r2SCAN+rVV10 gives K1 Se4 Zr2 (space group Cmcm) a bulk modulus B0 of 63 GPa.

DFT (r2SCAN) predicts that Ga3 Ge2 O14 Sr3 Ta1 (space group P321) has a magnetic moment per atom of 0.00 Bohr magnetons per atom.

DFT (r2SCAN) gives RbCaF3 (space group Pm-3m) a magnetic moment per atom of 0.00 Bohr magnetons per atom.

hybrid DFT (HSE06) predicts that Al2 B1 Ga3 La6 O24 Sc4 (space group I-4) has a magnetic moment per atom of 0.00 Bohr magnetons per atom.

r2SCAN+U+rVV10 predicts that Gd1 Ge16 O48 Ta1 Ti14 (space group R3) has a mean atomic volume of 13.9 Å³ per atom.

the study of adsorption in the RPA (on RPBE's orbitals and r2SCAN+rVV10's structures) gives the (110) surface of Fe1 Ge1 W1 (space group F-43m) (sites: 1) a RPA adsorption energy of CO of -2.11 eV.

DFT (r2SCAN) predicts that the (010) surface of Al1 Bi1 O3 (space group Pcca) has a surface energy γ of 0.60 J m-2.

r2SCAN+rVV10 predicts that Hf2ZrGe3Sb2Te (space group Pnma) has a G of 73 GPa and an elastic modulus (E) of 178 GPa.

hybrid DFT (HSE06) gives Ba4 C7 (space group P212121) a computed energy band gap of 1.80 eV.

r2SCAN+U gives Mg1 Ni1 O4 Si1 (space group Imma) a largest atom-resolved magnetic moment of 1.69 μ_B, a magnetisation μ0M of 0.00 T and a magnetic energy difference ΔE = E_other − EFM (lowest-energy other order) of -7 meV per magnetic atom.

DFT (r2SCAN) predicts that the (213) surface of Hf1 N4 Zr2 (space group I-42d) has a surface energy γ of 2.01 J m-2.

DFT (r2SCAN) gives Ni5 U1 (space group F-43m) a mean atomic volume of 12.6 Å³ per atom.

r2SCAN+U predicts that Fe1 Li3 Mg2 O6 (space group C2/m) (remark: the magnetic order is undecided) has a largest atom-resolved magnetic moment of 2.80 μ_B, a magnetisation μ0M of 0.33 T and a magnetic energy difference ΔE = E_other − EFM (lowest-energy other order) of 0.0 meV per magnetic atom.

DFT (r2SCAN) predicts that the (101) surface of B2 Li1 N4 P1 (space group I-42m) has a surface energy γ of 1.04 J m-2.

hybrid DFT (HSE06) predicts that Cl38 F1 H1 K8 Pb1 Sn7 Sr8 (space group P1) has a computed band gap with SOC of 3.52 eV.

RPBE predicts that the (001) surface of Ga2 Ge3 Mg1 Ni8 Zn10 (space group Cm) (remark: on the MgNi2 side of (001), C next to Ni, O to Mg and Ni) has a dissociative adsorption barrier of gas-phase CO2 (RPBE) of 0.69 eV.

DFT (r2SCAN) gives CaHf2ZrN4 (space group R-3m) a bulk modulus B0 of 221 GPa.

r2SCAN+rVV10 predicts that the (001) surface of Mg2 Ru1 Sc2 (space group I4/mmm) has a workfunction of 3.31 eV.

DFT (r2SCAN) predicts that Cs1 O5 Sc3 (space group Pnma) has a computed minimum direct band gap of 4.43 eV.

DFT (r2SCAN) gives C16 Ca15 N32 Sn1 (space group R-3m) a self-trapping energy of the hole polaron of 1.18 eV and a hole polaron level depth (ε_pol − E_VBM) of 2.54 eV.

DFT (r2SCAN) gives the (112) surface of Ni6RuZn (space group P4/mmm) a surface energy γ of 2.06 J m-2.

r2SCAN+rVV10 gives the (100) surface of RuPtAs (space group Fm-3m) a surface energy γ of 1.76 J m-2.

DFT (r2SCAN) gives Ba3 N39 Na6 Zr26 (space group P1) an enthalpy of formation of -1.61 eV per atom.

DFT (r2SCAN) gives Cu1 Ga1 Pt6 (space group Fm-3m) an enthalpy of formation of -0.28 eV per atom.